First-principles data

The reaction [C11H19O2]* + RuO4 → [C11H19O2]O2RuO2* at a full inhibitor layer of 2,2,6,6-tetramethyl-3,5-heptanedione (enol) (bound by Hthd + NH2* → C11H19O2* + NH3; 1.7 per nm²), less one molecule per cell, on amorphous Si3N4 with 4.3 NH2 and 4.3 NH per nm² (1.16 nm² cell) was studied in r2SCAN+rVV10 (remark: one patch of a glass that a learned potential made; the reference layer relaxed to a lower form; the slab has a lower form), where its reacting C-O distance at the transition state (shorter of two) equals 2.05 Å and its reacting C-O distance at the transition state (longer of two) equals 2.15 Å.